First-principles data

Task: estimate the PBE0-D3(BJ)/SMD//B3LYP-D4 with no outer waters result for the aqueous half-reaction [VOF2(HF)(H2O)2]⁺ + H⁺ + e⁻ ⇌ [VF3(H2O)3]⁺ (remark: the same calculation in ωB97M-V/SMD missed its lab check; the method's mean absolute error on like measurements is 0.38 V).
Answer: standard reduction potential E° versus the standard hydrogen electrode 1.53 V

Q: What does r²SCAN-D4/SMD//B3LYP-D4 with no outer waters and a literature proton hydration energy give for the aqueous half-reaction [MnCl3(H2O)3] + e⁻ ⇌ [MnCl3(H2O)2]⁻ + H2O (remark: the same calculation in ωB97M-V/SMD missed its lab check; the method's mean absolute error on like measurements is 0.26 V)?
A: The standard reduction potential E° versus the standard hydrogen electrode is 0.72 V.

Task: estimate the ωB97M-V/SMD//B3LYP-D4 with no outer waters and a literature proton hydration energy result for the aqueous half-reaction [Fe(H2O)6]³⁺ + e⁻ ⇌ [Fe(H2O)6]²⁺ (remark: this method missed its lab check; the method's mean absolute error on like measurements is 0.49 V).
Answer: standard reduction potential E° versus the standard hydrogen electrode 1.97 V

Task: estimate the LC-ωPBE-D3(BJ)/SMD//B3LYP-D4 with no outer waters and a literature proton hydration energy result for the aqueous half-reaction [WO(OH)3(H2O)2] + e⁻ ⇌ [W(OH)5(H2O)]⁻ (remark: the same calculation in ωB97M-V/SMD missed its lab check; the method's mean absolute error on like measurements is 0.44 V).
Answer: standard reduction potential E° versus the standard hydrogen electrode -1.44 V

Q: What does ωB97M-V/SMD//B3LYP-D4 with no outer waters and a literature proton hydration energy give for the aqueous half-reaction [Cu(C2H3N3)(H2O)5]²⁺ + e⁻ ⇌ [Cu(C2H3N3)(H2O)2]⁺ + 3 H2O (ligand, in any protonation state: 1,2,4-triazole) (remark: this method missed its lab check; the method's mean absolute error on like measurements is 0.49 V)?
A: The standard reduction potential E° versus the standard hydrogen electrode is 0.84 V.

Task: estimate the PBE0-D3(BJ)/SMD//B3LYP-D4 with no outer waters and a literature proton hydration energy result for the aqueous half-reaction [Cu(C5H5N)(H2O)4]²⁺ + e⁻ ⇌ [Cu(C5H5N)(H2O)2]⁺ + 2 H2O (ligand, in any protonation state: pyridine) (remark: the same calculation in ωB97M-V/SMD missed its lab check; the method's mean absolute error on like measurements is 0.38 V).
Answer: standard reduction potential E° versus the standard hydrogen electrode 0.61 V

Task: estimate the ωB97M-V/C-PCM//B3LYP-D4 with no outer waters and a literature proton hydration energy result for the aqueous half-reaction [CoCl(H2O)5]²⁺ + e⁻ ⇌ [CoCl(H2O)5]⁺ (remark: the same calculation in ωB97M-V/SMD missed its lab check).
Answer: standard reduction potential E° versus the standard hydrogen electrode 2.90 V

Q: What does PBE0-D3(BJ)/SMD//B3LYP-D4 with no outer waters give for the aqueous half-reaction [MoCl(OH)4(H2O)]⁻ + H⁺ + e⁻ ⇌ [MoCl(OH)3(H2O)2]⁻ (remark: the same calculation in ωB97M-V/SMD missed its lab check; the method's mean absolute error on like measurements is 0.38 V; a structure keeps a stray imaginary mode)?
A: The standard reduction potential E° versus the standard hydrogen electrode is -0.55 V.

Q: What does LC-ωPBE-D3(BJ)/SMD//B3LYP-D4 with no outer waters and a literature proton hydration energy give for the aqueous half-reaction [RuO2(H2O)4]²⁺ + 2 e⁻ ⇌ [Ru(OH)4(H2O)2] (remark: the same calculation in ωB97M-V/SMD missed its lab check; the method's mean absolute error on like measurements is 0.44 V)?
A: The standard reduction potential E° versus the standard hydrogen electrode is 1.66 V.

Task: estimate the ωB97M-V/C-PCM//B3LYP-D4 with no outer waters and a literature proton hydration energy result for the aqueous half-reaction [RuOF3(OH)(H2O)] + 2 e⁻ ⇌ [RuF3(OH)3]²⁻ (remark: the same calculation in ωB97M-V/SMD missed its lab check).
Answer: standard reduction potential E° versus the standard hydrogen electrode 1.54 V

Task: estimate the PBE0-D3(BJ)/SMD//B3LYP-D4 with 12 explicit outer waters result for the aqueous half-reaction [Cu(H2NSO3)(H2O)5]⁺ + e⁻ ⇌ [Cu(H2NSO3)(H2O)3] + 2 H2O (ligand, in any protonation state: sulfamate) (remark: the method's mean absolute error on like measurements is 0.19 V).
Answer: standard reduction potential E° versus the standard hydrogen electrode 0.37 V

Task: estimate the ωB97M-V/SMD//B3LYP-D4 with 12 explicit outer waters result for the aqueous half-reaction [WO(OH)2(H2O)3]²⁺ + e⁻ ⇌ [WO(OH)2(H2O)3]⁺ (remark: the method's mean absolute error on like measurements is 0.19 V).
Answer: standard reduction potential E° versus the standard hydrogen electrode 0.05 V

Q: What does ωB97M-V/C-PCM//B3LYP-D4 with no outer waters give for the aqueous half-reaction [Fe(OH)(H2O)5]²⁺ + H⁺ + e⁻ ⇌ [Fe(H2O)6]²⁺ (remark: the same calculation in ωB97M-V/SMD missed its lab check)?
A: The standard reduction potential E° versus the standard hydrogen electrode is 1.59 V.

Q: What does ωB97M-V/SMD//B3LYP-D4 with 12 explicit outer waters give for the aqueous half-reaction [IrCl4(H2O)2] + e⁻ ⇌ [IrCl4(H2O)2]⁻ (remark: the method's mean absolute error on like measurements is 0.19 V)?
A: The standard reduction potential E° versus the standard hydrogen electrode is 1.51 V.

Task: estimate the ωB97M-V/C-PCM//B3LYP-D4 with no outer waters result for the aqueous half-reaction [SnF2(OH)2(H2O)2] + 2 H⁺ + 2 e⁻ ⇌ [SnF2(H2O)] + 3 H2O (remark: the same calculation in ωB97M-V/SMD missed its lab check).
Answer: standard reduction potential E° versus the standard hydrogen electrode 0.36 V

Q: What does ωB97M-V/SMD//B3LYP-D4 with 12 explicit outer waters give for the aqueous half-reaction [Cu(OH)3(H2O)2]⁻ + H⁺ + e⁻ ⇌ [Cu(OH)2]⁻ + 3 H2O (remark: the method's mean absolute error on like measurements is 0.19 V)?
A: The standard reduction potential E° versus the standard hydrogen electrode is 0.55 V.